Relaxed structures from a DFT study of these cases:
- an O vacancy with added 2 H near the interface of Hf0.5Zr0.5O2/SiO2 on Si(001)
- an O vacancy near the interface of Hf0.5Zr0.5O2/SiO2 on Si(001)

They can include metastable forms and reference structures, such as a clean host or a free molecule. Learned potentials proposed many of the starting structures, and made any amorphous part.

A periodic cell (H6Hf17O129Si122Zr16, charge +1, net moment 1 μB), relaxed in r2SCAN:
290
Lattice="10.8885 0 0 0 10.8885 0 1.0861 -0.355 38.0228" pbc="T T T"
O 2.857 2.745 0.119
O 8.324 8.124 0.177
Si 4.037 3.869 0.28
Si 9.465 9.282 0.261
Si 1.601 1.745 0.417
Si 2.014 7.065 0.388
Si 4.109 9.401 0.405
Si 7.212 6.98 0.497
Si 7.521 1.815 0.574
Si 9.192 3.596 0.595
Si 0.25 8.169 1.541
Si 2.839 0.068 1.607
Si 5.682 2.802 1.648
Si 8.496 0.038 1.713
Si 3.044 5.48 1.721
Si 5.642 8.214 1.731
Si 0.113 2.787 1.845
Si 8.325 5.402 1.795
Si 4.28 1.4 2.97
Si 9.795 6.817 2.996
Si 1.54 9.554 2.995
Si 7.041 9.593 3.039
Si 1.57 4.18 3.067
Si 4.357 6.827 3.124
Si 9.797 1.318 3.189
Si 6.937 4.125 3.154
Si 5.641 0.052 4.377
Si 8.361 2.73 4.435
Si 2.94 2.764 4.371
Si 0.228 5.516 4.437
Si 2.925 8.214 4.38
Si 8.414 8.192 4.363
Si 0.27 -0.024 4.489
Si 5.66 5.494 4.53
Si 1.618 1.402 5.785
Si 6.992 1.389 5.777
Si 4.261 4.111 5.795
Si 9.744 4.12 5.77
Si 1.58 6.875 5.779
Si 7.07 6.866 5.801
Si 9.744 9.527 5.788
Si 4.296 9.571 5.758
Si 8.374 0.026 7.109
Si 0.227 2.761 7.128
Si 5.649 2.762 7.131
Si 2.923 5.504 7.131
Si 5.674 8.223 7.133
Si 2.965 0.05 7.154
Si 8.406 5.482 7.158
Si 0.216 8.192 7.157
Si 4.326 1.415 8.519
Si 9.727 1.395 8.47
Si 1.574 4.149 8.49
Si 7.009 4.118 8.491
Si 4.305 6.845 8.488
Si 9.756 6.842 8.532
Si 1.579 9.565 8.492
Si 7.038 9.58 8.503
Si 11.071 0.02 9.825
Si 8.359 2.744 9.844
Si 2.971 2.822 9.836
Si 2.961 8.221 9.85
Si 5.706 0.065 9.865
Si 5.659 5.481 9.856
Si 11.111 5.482 9.882
Si 8.38 8.211 9.876
Si 1.577 1.422 11.074
Si 9.695 4.12 11.189
Si 6.998 6.849 11.219
Si 1.599 6.862 11.213
Si 4.358 9.584 11.193
Si 7.035 1.407 11.284
Si 4.332 4.145 11.277
Si 9.719 9.579 11.259
Si 2.981 0.137 12.413
Si 11.081 2.706 12.431
Si 8.346 5.487 12.572
Si 2.979 5.56 12.604
Si 5.684 8.225 12.614
Si 11.126 8.219 12.57
Si 8.343 0.012 12.682
Si 5.692 2.774 12.671
Si 1.54 4.096 13.72
Si 1.68 9.652 13.75
Si 9.802 1.373 13.918
Si 9.739 6.855 13.905
Si 4.286 1.371 13.954
Si 4.267 6.966 14.044
Si 7.03 4.158 14.057
Si 6.998 9.54 14.122
Si 2.625 2.581 15.092
Si 10.943 5.242 15.075
Si 0.572 0.241 15.158
Si 8.766 3.008 15.203
Si 3.293 8.819 15.22
Si 5.105 10.447 15.243
Si 5.867 5.828 15.315
Si 8.238 7.911 15.389
O 1.574 1.446 15.628
O 9.866 4.137 15.712
O 7.077 6.829 15.778
H 0.832 5.879 16.164
O 3.013 3.397 16.455
H 5.397 -0.029 16.649
O 8.277 2.206 16.555
O 11.213 10.317 16.57
O 5.116 5.497 16.736
O 2.504 8.7 16.696
O 8.95 8.227 16.85
Si 1.306 9.435 17.525
O 6.423 3.523 17.754
Si 7.853 2.794 17.992
Si 2.557 3.483 17.999
O 9.989 6.051 18.009
O 1.038 4.11 18.146
Si 5.322 4.659 18.086
Si 9.772 7.654 18.118
O 11.226 8.346 18.24
O 9.148 3.639 18.548
O 2.597 2.02 18.664
O 3.836 4.284 18.659
Si 10.454 4.636 18.654
O 2.001 10.335 18.685
O 7.468 1.664 19.059
O 6.092 5.489 19.262
Si 2.027 0.812 19.549
O 8.903 7.987 19.494
O 11.377 1.23 19.918
O 6.493 10.239 19.94
O 10.644 4.891 20.248
Si 7.444 0.639 20.284
O 9.021 0.219 20.484
Si 6.36 5.343 20.831
O 2.888 0.622 20.904
Si 10.301 1.003 21.07
Si 9.061 8.243 21.072
Hf 5.819 8.953 21.251
O 7.84 4.996 21.439
O 6.174 6.861 21.389
O 5.352 4.248 21.497
O 10.35 8.931 21.591
O 7.01 1.27 21.697
O 3.27 5.777 21.699
H 9.17 6.867 21.765
O 9.949 2.405 21.894
Zr 9.793 4.435 21.897
O 4.027 8.307 21.92
O 7.74 8.769 21.936
O 2.917 3.164 22.208
Si 3.934 4.401 22.237
O 1.481 7.625 22.233
O 10.936 0.259 22.368
Si 2.977 7.184 22.429
O 5.256 10.365 22.598
Hf 3.193 1.046 22.805
O 11.341 4.834 23.142
Zr 7.544 6.757 23.142
Zr 0.679 9.225 23.165
O 2.538 9.991 23.322
Hf 6.559 0.814 23.591
O 1.591 1.815 23.704
O 4.918 1.978 23.674
O 3.91 4.63 23.886
O 6.734 5.093 23.947
Hf 10.441 1.439 24.003
O 5.857 7.605 24.035
O 8.411 1.735 24.094
O 3.323 7.209 24.09
Hf 1.892 3.824 24.209
Zr 4.392 9.193 24.182
O 9.185 4.289 24.326
Zr 10.41 6.101 24.741
O 8.66 7.364 24.747
O 11.467 7.862 24.749
H 9.924 3.745 24.822
O 10.69 10.561 24.814
O 6.244 10.093 24.9
O 3.719 0.306 25.132
Zr 7.446 3.468 25.132
Hf 5.117 5.925 25.05
O 11.035 3.006 25.295
O 1.384 5.464 25.469
O 6.544 1.607 25.634
Zr 4.513 2.163 25.855
O 2.688 3.008 25.936
O 5.57 4.004 25.945
Hf 2.159 7.271 26.076
O 3.714 8.73 26.096
O 6.676 6.277 26.441
O 3.79 6.021 26.547
O 8.636 9.68 26.543
O 9.778 6.009 26.636
Hf 8.301 7.529 26.834
Zr 6.84 10.583 26.807
O 1.471 0.74 26.924
Hf 10.531 10.38 26.883
O 7.978 3.686 26.993
O 1.279 9.073 26.964
Zr 3.024 10.413 27.012
O 9.935 1.419 27.107
Hf 0.941 2.668 27.259
O 4.713 0.807 27.441
O 6.518 8.768 27.645
Zr 6.504 4.89 27.99
O 1.888 6.81 28.106
O 9.956 7.899 28.123
O 7.31 1.068 28.248
O 10.392 3.889 28.234
O 2.272 3.702 28.391
Hf 8.892 2.449 28.488
O 4.925 3.572 28.454
Zr 3.361 5.428 28.564
O 8.04 6.138 28.621
Hf 9.971 5.828 28.833
O 5.213 6.348 28.947
O 10.613 10.303 28.95
O 2.783 9.658 28.984
Zr 11.713 8.469 29.084
Zr 5.629 1.812 29.299
O 0.907 1.836 29.415
O 7.308 3.416 29.488
Hf 5.779 8.292 29.488
O 5.433 10.437 29.76
O 3.734 1.458 29.967
O 11.083 6.878 30.206
Hf 2.356 2.913 30.301
O 9.267 1.836 30.368
O 2.912 5.038 30.447
O 7.385 8.153 30.471
Hf 3.626 10.325 30.628
Zr 10.891 0.451 30.702
O 9.554 4.643 30.788
O 4.419 8.433 30.985
O 0.888 9.323 30.995
O 5.833 2.489 31.331
Zr 7.917 3.226 31.518
O 1.968 0.833 31.686
O 1.038 3.641 31.726
Si 10.572 4.475 32.026
Si 7.713 8.37 32.041
O 3.486 3.321 32.166
O 7.07 4.937 32.154
O 2.399 7.177 32.344
O 9.174 7.806 32.297
Hf 11.164 7.826 32.26
O 9.879 0.087 32.405
O 7.473 9.923 32.395
Si 4.828 2.563 32.616
Zr 2.514 5.142 32.583
O 7.782 1.67 32.721
O 11.223 5.776 32.713
O 3.204 9.806 32.778
O 6.497 7.576 32.866
Si 8.395 0.216 33.037
O 4.277 1.07 32.975
Si 2.755 0.447 33.088
O 9.739 3.574 33.13
O 4.728 5.92 33.056
Hf 4.059 7.923 33.061
Si 6.376 5.923 33.201
O 5.442 3.298 33.931
O 11.198 8.706 34.021
O 1.928 0.758 34.4
O 2.425 5.2 34.532
O 7.192 5.81 34.602
O 8.23 0.043 34.653
Si 9.975 3.423 34.802
O 3.402 7.613 34.906
O 11.503 2.867 35.122
O 8.776 2.495 35.315
O 9.641 4.902 35.347
O 9.255 7.459 35.318
O 3.479 2.539 35.391
Si 1.952 1.947 35.523
Si 5.107 2.797 35.47
Si 10.745 8.14 35.461
O 6.186 1.566 35.618
Si 8.493 6.049 35.566
Si 2.431 6.461 35.557
Si 7.798 1.236 35.66
O 11.811 6.979 35.828
O 5.437 3.824 36.689
O 10.806 9.241 36.678
O 1.865 1.274 36.99
O 2.871 5.899 37.01
O 7.881 5.989 37.065
O 8.163 0.795 37.155
H 5.839 9.615 37.212
H 10.755 3.657 37.281
O 4.112 7.909 37.949

A periodic cell (H6Hf17O129Si122Zr16, charge +2), relaxed in r2SCAN:
290
Lattice="10.8885 0 0 0 10.8885 0 1.0861 -0.355 38.0228" pbc="T T T"
O 2.869 2.757 0.093
O 8.334 8.13 0.158
Si 4.046 3.882 0.282
Si 9.469 9.293 0.274
Si 1.614 1.757 0.408
Si 2.02 7.079 0.406
Si 4.116 9.411 0.414
Si 7.221 6.989 0.488
Si 7.527 1.825 0.58
Si 9.198 3.601 0.598
Si 2.844 0.079 1.611
Si 0.252 8.178 1.554
Si 8.494 0.043 1.722
Si 5.685 2.808 1.651
Si 3.048 5.485 1.73
Si 5.65 8.216 1.732
Si 0.122 2.79 1.842
Si 8.329 5.41 1.792
Si 4.282 1.407 2.978
Si 9.795 6.821 3.004
Si 1.545 9.564 3.002
Si 7.043 9.594 3.048
Si 1.573 4.182 3.074
Si 4.364 6.831 3.132
Si 9.802 1.324 3.192
Si 6.942 4.132 3.156
Si 5.641 0.054 4.385
Si 8.364 2.735 4.439
Si 2.941 2.766 4.383
Si 0.228 5.518 4.445
Si 2.928 8.218 4.386
Si 8.414 8.194 4.375
Si 0.271 -0.021 4.499
Si 5.664 5.494 4.539
Si 1.619 1.402 5.797
Si 6.994 1.393 5.784
Si 4.266 4.111 5.808
Si 9.744 4.121 5.78
Si 1.581 6.877 5.786
Si 7.071 6.866 5.814
Si 9.746 9.528 5.799
Si 4.295 9.573 5.769
Si 8.373 0.028 7.118
Si 0.224 2.76 7.139
Si 5.649 2.757 7.147
Si 2.923 5.505 7.14
Si 5.672 8.222 7.144
Si 2.963 0.048 7.169
Si 8.406 5.48 7.173
Si 0.218 8.192 7.17
Si 4.322 1.409 8.538
Si 9.726 1.392 8.484
Si 1.575 4.146 8.498
Si 7.01 4.114 8.508
Si 4.3 6.846 8.502
Si 9.759 6.84 8.547
Si 1.577 9.565 8.513
Si 7.035 9.582 8.51
Si 11.069 0.022 9.848
Si 5.7 0.053 9.885
Si 8.358 2.737 9.864
Si 2.961 2.816 9.853
Si 5.651 5.475 9.868
Si 11.116 5.473 9.895
Si 2.956 8.216 9.873
Si 8.379 8.216 9.881
Si 1.568 1.424 11.11
Si 9.708 4.106 11.205
Si 1.598 6.849 11.236
Si 6.995 6.852 11.215
Si 4.351 9.575 11.223
Si 7.029 1.396 11.301
Si 4.321 4.137 11.291
Si 9.713 9.579 11.276
Si 2.977 0.138 12.443
Si 11.075 2.7 12.489
Si 8.352 5.493 12.55
Si 2.975 5.543 12.636
Si 5.679 8.199 12.634
Si 11.114 8.208 12.581
Si 8.336 0.006 12.707
Si 5.678 2.762 12.681
Si 1.539 4.097 13.785
Si 1.673 9.631 13.76
Si 9.719 6.846 13.914
Si 4.278 1.376 13.995
Si 9.776 1.363 13.975
Si 7.038 4.169 14.016
Si 4.282 6.925 14.082
Si 6.985 9.522 14.133
Si 10.919 5.252 15.11
Si 0.561 0.208 15.175
Si 2.608 2.566 15.159
Si 8.731 3.044 15.213
Si 3.302 8.787 15.211
Si 5.097 10.431 15.256
Si 5.891 5.771 15.35
Si 8.211 7.891 15.399
O 1.558 1.413 15.64
O 9.839 4.15 15.751
O 7.061 6.808 15.857
H 0.771 5.908 16.216
O 8.12 2.336 16.572
O 2.938 3.297 16.59
O 11.246 10.298 16.609
H 5.386 -0.07 16.671
O 2.519 8.633 16.689
O 5.194 5.256 16.752
O 8.973 8.261 16.828
Si 1.361 9.405 17.524
Si 7.843 2.779 18.08
Si 2.441 3.463 18.109
O 9.904 6.117 18.109
Si 9.773 7.729 18.122
O 6.342 3.38 18.21
O 0.965 4.186 18.218
Si 5.256 4.588 18.2
O 11.257 8.355 18.273
O 9.097 3.685 18.603
O 3.753 4.239 18.748
Si 10.386 4.704 18.736
O 2.14 10.296 18.651
O 2.308 2.052 18.884
O 7.737 1.449 19.009
O 5.936 5.593 19.309
O 8.909 8.206 19.464
Si 1.98 0.675 19.636
O 6.369 10.16 19.923
O 11.294 0.665 20.091
Si 7.32 0.542 20.232
O 10.568 4.947 20.336
O 8.871 -0.193 20.59
Si 6.262 5.375 20.861
Si 8.973 8.987 20.856
O 2.869 0.555 20.987
Si 10.155 0.844 21.173
O 9.631 2.347 21.282
Hf 5.716 8.867 21.278
O 7.801 5.155 21.405
O 5.289 4.216 21.501
O 6.007 6.825 21.542
O 7.001 1.238 21.63
O 10.297 8.868 21.674
O 3.197 5.735 21.774
Zr 9.659 4.223 21.863
O 7.713 8.634 21.854
O 3.903 8.308 21.955
H 10.571 6.687 22.148
O 2.86 3.109 22.294
Si 3.887 4.357 22.29
H 9.822 6.585 22.295
O 1.369 7.544 22.364
Si 2.888 7.15 22.484
O 5.28 10.316 22.606
O 10.477 0.333 22.661
Hf 3.079 1.02 22.889
O 11.217 4.557 23.15
Zr 7.489 6.652 23.239
Zr 11.435 9.227 23.299
O 2.409 9.953 23.352
Hf 6.56 0.854 23.56
O 4.892 1.938 23.62
O 1.417 1.751 23.769
O 3.841 4.58 23.944
O 8.837 4.935 23.852
O 6.435 5.059 23.854
O 8.51 2.062 23.967
O 3.312 7.199 24.131
O 5.856 7.626 24.084
Hf 1.827 3.761 24.246
Zr 4.347 9.203 24.185
Hf 10.392 1.433 24.528
O 8.697 7.405 24.705
Zr 10.427 5.954 24.793
O 11.41 7.788 24.82
O 6.184 10.171 24.89
Zr 7.517 3.651 25.043
O 10.723 10.409 24.963
O 3.657 0.311 25.06
Hf 5.024 5.943 25.058
O 1.433 5.463 25.421
O 6.639 1.692 25.506
O 11.029 3.155 25.458
Zr 4.574 2.205 25.77
O 2.72 2.934 25.955
O 5.601 4.015 25.971
Hf 2.143 7.287 26.108
O 3.706 8.758 26.102
O 6.72 6.24 26.349
O 8.528 9.701 26.46
O 3.769 6.033 26.594
O 9.791 5.981 26.647
Hf 8.288 7.57 26.77
Zr 6.743 10.583 26.807
O 1.392 0.733 26.916
O 9.832 1.335 26.853
O 8.042 3.733 26.921
O 1.32 9.076 26.987
Hf 10.436 10.193 26.972
Zr 2.98 10.466 26.984
O 4.741 0.842 27.346
Hf 1.015 2.683 27.321
O 6.511 8.734 27.602
O 9.992 8.089 27.929
Zr 6.541 4.899 27.959
O 1.875 6.812 28.133
O 7.294 1.081 28.198
O 10.401 3.858 28.244
Hf 8.897 2.401 28.378
O 2.327 3.744 28.4
O 4.955 3.636 28.495
Zr 3.408 5.468 28.608
O 8.075 6.202 28.574
Hf 9.978 5.799 28.809
O 5.274 6.366 28.929
O 2.782 9.71 28.971
O 10.624 10.359 28.997
Zr 0.863 8.5 29.1
Zr 5.648 1.855 29.281
O 0.96 1.864 29.395
O 7.378 3.431 29.408
Hf 5.823 8.308 29.483
O 5.458 10.45 29.686
O 3.769 1.482 29.927
O 11 6.945 30.143
O 9.297 1.844 30.279
Hf 2.397 2.943 30.317
O 2.911 5.074 30.466
O 7.44 8.194 30.452
Hf 3.664 10.346 30.606
Zr 10.926 0.5 30.724
O 9.603 4.664 30.756
O 4.441 8.451 30.948
O 0.926 9.344 31.002
O 5.871 2.53 31.291
Zr 7.966 3.253 31.469
O 2.022 0.866 31.664
O 1.065 3.641 31.731
Si 10.606 4.495 32.012
Si 7.744 8.398 32.031
O 3.533 3.349 32.148
O 7.094 4.953 32.108
O 2.426 7.204 32.342
O 9.201 7.835 32.303
Hf 11.188 7.865 32.287
O 9.901 0.129 32.399
O 7.497 9.951 32.377
Si 4.881 2.596 32.6
Zr 2.553 5.166 32.608
O 7.812 1.7 32.663
O 11.261 5.806 32.671
O 6.519 7.593 32.83
O 3.254 9.834 32.752
O 4.334 1.094 32.933
Si 8.409 0.249 33.025
O 4.755 5.939 33.037
Si 2.811 0.477 33.072
O 9.753 3.606 33.102
Hf 4.088 7.945 33.065
Si 6.409 5.936 33.173
O 5.481 3.327 33.918
O 11.212 8.75 34.025
O 1.972 0.784 34.373
O 2.445 5.23 34.541
O 8.236 0.081 34.632
O 7.231 5.828 34.565
Si 9.995 3.446 34.787
O 3.434 7.63 34.895
O 11.525 2.882 35.086
O 8.788 2.522 35.283
O 9.673 4.929 35.319
O 9.277 7.483 35.3
O 3.501 2.572 35.355
Si 1.978 1.97 35.508
Si 5.129 2.828 35.465
Si 10.758 8.175 35.472
O 6.203 1.592 35.602
Si 8.518 6.07 35.553
Si 2.454 6.492 35.572
Si 7.813 1.267 35.658
O 11.834 7.016 35.807
O 5.452 3.849 36.685
O 10.817 9.266 36.687
O 1.887 1.295 36.967
O 2.88 5.921 37.016
O 7.899 6.003 37.043
O 8.187 0.823 37.143
H 5.844 9.623 37.217
H 10.747 3.647 37.272
O 4.115 7.922 37.953

A periodic cell (H6Hf17O129Si122Zr16, charge +1, net moment 1 μB), relaxed in r2SCAN:
290
Lattice="10.8885 0 0 0 10.8885 0 1.0861 -0.355 38.0228" pbc="T T T"
O 2.863 2.752 0.179
O 8.334 8.13 0.232
Si 4.043 3.878 0.28
Si 9.474 9.288 0.251
Si 1.602 1.749 0.419
Si 2.024 7.065 0.37
Si 4.128 9.405 0.398
Si 7.218 6.982 0.496
Si 7.529 1.819 0.56
Si 9.208 3.599 0.59
Si 0.265 8.172 1.543
Si 2.854 0.07 1.608
Si 8.507 0.045 1.717
Si 5.697 2.808 1.655
Si 3.05 5.486 1.73
Si 5.653 8.219 1.742
Si 8.338 5.398 1.799
Si 0.117 2.789 1.861
Si 4.297 1.399 2.962
Si 9.812 6.814 2.984
Si 1.556 9.553 2.99
Si 7.059 9.594 3.035
Si 1.584 4.178 3.064
Si 4.367 6.829 3.124
Si 9.805 1.316 3.193
Si 6.952 4.125 3.156
Si 5.657 0.052 4.378
Si 8.373 2.729 4.446
Si 2.957 2.758 4.373
Si 0.238 5.513 4.439
Si 2.938 8.215 4.388
Si 8.432 8.186 4.362
Si 0.285 -0.03 4.492
Si 5.672 5.491 4.534
Si 1.636 1.394 5.779
Si 7.007 1.381 5.777
Si 4.28 4.102 5.793
Si 9.762 4.115 5.769
Si 1.595 6.866 5.774
Si 7.089 6.86 5.794
Si 9.764 9.515 5.783
Si 4.316 9.569 5.753
Si 8.392 0.012 7.108
Si 0.246 2.752 7.128
Si 5.665 2.752 7.137
Si 2.938 5.492 7.13
Si 5.695 8.217 7.132
Si 2.985 0.044 7.157
Si 8.423 5.475 7.161
Si 0.234 8.182 7.161
Si 4.345 1.404 8.522
Si 9.75 1.377 8.456
Si 1.594 4.136 8.488
Si 7.03 4.106 8.486
Si 4.327 6.833 8.473
Si 9.777 6.829 8.531
Si 1.604 9.553 8.486
Si 7.059 9.568 8.5
Si 11.096 0.009 9.822
Si 8.383 2.722 9.834
Si 2.988 2.811 9.844
Si 2.989 8.205 9.844
Si 5.727 0.05 9.871
Si 5.673 5.468 9.851
Si 11.133 5.465 9.886
Si 8.402 8.197 9.878
Si 1.598 1.405 11.075
Si 9.721 4.086 11.176
Si 1.635 6.844 11.202
Si 7.015 6.829 11.205
Si 4.383 9.556 11.189
Si 9.751 9.564 11.248
Si 7.064 1.392 11.276
Si 4.35 4.136 11.275
Si 3.001 0.11 12.412
Si 11.107 2.686 12.45
Si 8.352 5.441 12.544
Si 3.004 5.55 12.62
Si 5.712 8.198 12.619
Si 11.161 8.198 12.556
Si 8.382 -0.001 12.672
Si 5.716 2.763 12.66
Si 1.57 4.081 13.732
Si 9.767 6.797 13.829
Si 1.708 9.624 13.752
Si 4.322 1.349 13.927
Si 9.827 1.349 13.928
Si 7.041 4.139 14.054
Si 4.3 6.95 14.064
Si 7.05 9.517 14.095
Si 2.674 2.559 15.089
Si 10.946 5.215 15.073
Si 0.604 0.213 15.174
Si 8.758 2.972 15.214
Si 3.361 8.839 15.219
Si 5.178 10.449 15.218
Si 8.305 7.861 15.319
Si 5.896 5.807 15.358
O 1.611 1.427 15.59
O 9.858 4.114 15.682
O 7.123 6.816 15.735
H 0.797 5.897 16.157
O 3.096 3.35 16.439
O 8.227 2.164 16.529
H 5.466 -0.021 16.619
O 11.274 10.298 16.58
O 9.128 8.139 16.697
O 2.638 8.792 16.708
O 5.188 5.502 16.791
Si 1.385 9.43 17.547
O 6.427 3.493 17.788
Si 7.838 2.716 18.009
Si 2.583 3.442 17.982
O 1.052 4.05 18.014
Si 9.879 7.614 18.039
O 10.016 5.992 18.074
O 11.38 8.214 18.114
Si 5.347 4.641 18.151
O 9.157 3.561 18.484
O 2.628 1.978 18.637
O 3.833 4.275 18.646
Si 10.485 4.53 18.642
O 1.972 10.33 18.747
O 7.436 1.544 19.02
O 9.013 8.207 19.287
O 6.088 5.443 19.352
Si 2.043 0.827 19.602
O 11.418 1.312 19.968
O 6.651 10.103 20.078
O 10.759 4.617 20.218
Si 7.481 0.6 20.333
O 9.078 0.331 20.539
O 2.912 0.64 20.94
Si 6.319 5.248 20.94
H 9.728 6.629 20.883
Si 9.291 8.033 20.885
Si 10.352 1.093 21.144
Hf 5.975 8.769 21.365
O 5.299 4.113 21.517
O 7.851 4.99 21.462
O 6.024 6.676 21.605
O 10.348 8.972 21.564
O 6.997 1.301 21.696
O 3.286 5.766 21.734
O 7.927 8.211 21.814
Zr 9.848 4.546 21.925
O 4.073 8.325 21.94
O 10.004 2.488 21.984
O 1.522 7.662 22.201
O 2.839 3.166 22.252
Si 3.898 4.368 22.286
O 10.982 0.317 22.419
Si 3.008 7.198 22.427
O 5.531 10.207 22.658
Hf 3.094 1.066 22.874
H 9.608 6.53 22.872
O 11.364 4.847 23.192
Zr 11.534 9.215 23.155
Zr 7.607 6.545 23.307
O 2.538 9.981 23.331
Hf 6.564 0.867 23.608
O 4.867 1.93 23.647
O 1.559 1.848 23.819
O 3.85 4.602 23.942
O 6.462 4.996 23.931
O 8.881 4.724 24.047
Hf 10.407 1.549 24.065
O 8.387 1.895 24.082
O 3.33 7.21 24.099
O 5.891 7.611 24.087
Zr 4.424 9.19 24.184
Hf 1.861 3.847 24.293
O 11.434 7.839 24.736
Zr 10.371 6.026 24.805
O 10.614 10.621 24.829
O 8.609 7.38 24.872
O 6.185 10.169 24.991
O 3.66 0.342 25.131
Zr 7.498 3.585 25.129
Hf 5.048 5.957 25.075
O 10.977 3.1 25.347
O 1.361 5.485 25.544
O 6.551 1.679 25.627
Zr 4.523 2.208 25.834
O 2.683 3.021 26.008
O 5.564 4.028 26.035
Hf 2.116 7.318 26.079
O 3.685 8.758 26.096
O 6.641 6.282 26.448
O 3.734 6.044 26.585
O 8.594 9.722 26.599
O 9.738 6.003 26.709
Hf 8.255 7.563 26.879
Hf 10.491 10.423 26.873
Zr 6.797 10.619 26.856
O 1.421 0.781 26.952
O 7.97 3.74 27.03
O 1.234 9.114 26.951
Zr 2.988 10.465 26.98
O 9.89 1.461 27.123
Hf 0.891 2.718 27.248
O 4.684 0.86 27.437
O 6.483 8.782 27.67
Zr 6.455 4.907 28.001
O 1.849 6.867 28.125
O 9.921 7.923 28.152
O 7.261 1.117 28.288
O 10.359 3.911 28.304
O 2.205 3.758 28.425
Hf 8.852 2.49 28.497
O 4.863 3.623 28.542
Zr 3.311 5.473 28.575
O 7.984 6.163 28.664
Hf 9.917 5.855 28.855
O 5.165 6.385 28.967
O 2.744 9.683 28.968
O 10.577 10.335 28.967
Zr 11.678 8.504 29.078
Zr 5.58 1.853 29.31
O 0.879 1.859 29.462
O 7.264 3.444 29.518
Hf 5.744 8.31 29.499
O 5.374 10.446 29.756
O 3.695 1.475 29.999
O 11.042 6.919 30.238
Hf 2.328 2.946 30.305
O 9.225 1.864 30.396
O 2.871 5.086 30.481
O 7.354 8.19 30.493
Hf 3.563 10.335 30.615
Zr 10.859 0.48 30.701
O 9.514 4.664 30.841
O 4.378 8.449 31.007
O 0.896 9.353 31.003
O 5.816 2.486 31.364
Zr 7.89 3.238 31.521
O 1.944 0.852 31.722
O 1.019 3.668 31.754
Si 10.55 4.496 32.057
Si 7.685 8.409 32.055
O 3.47 3.353 32.182
O 7.05 4.952 32.184
Hf 11.138 7.849 32.236
O 9.147 7.856 32.332
O 9.857 0.099 32.425
O 2.368 7.206 32.374
O 7.434 9.96 32.42
Si 4.803 2.586 32.632
Zr 2.486 5.17 32.573
O 11.195 5.803 32.741
O 7.772 1.707 32.781
O 3.198 9.831 32.812
O 6.477 7.605 32.89
Si 8.377 0.242 33.048
Si 2.738 0.467 33.107
O 4.249 1.114 33.051
O 4.709 5.946 33.08
Hf 4.038 7.95 33.056
O 9.739 3.587 33.175
Si 6.356 5.952 33.21
O 5.422 3.326 33.953
O 11.201 8.709 34.032
O 1.914 0.773 34.433
O 2.403 5.206 34.547
O 7.177 5.838 34.622
O 8.224 0.053 34.674
Si 9.968 3.438 34.824
O 3.393 7.633 34.932
O 11.493 2.884 35.179
O 8.781 2.509 35.379
O 9.629 4.911 35.394
O 9.253 7.473 35.359
Si 1.942 1.962 35.537
O 3.47 2.557 35.454
Si 5.096 2.812 35.472
Si 2.425 6.472 35.547
Si 10.751 8.144 35.456
Si 8.482 6.063 35.567
Si 7.791 1.249 35.663
O 6.181 1.589 35.653
O 11.812 6.997 35.88
O 5.431 3.837 36.708
O 10.798 9.253 36.687
O 1.858 1.284 37.017
O 2.876 5.9 37.012
O 7.87 6.005 37.08
O 8.142 0.788 37.17
H 5.861 9.617 37.21
H 10.801 3.686 37.3
O 4.132 7.909 37.97
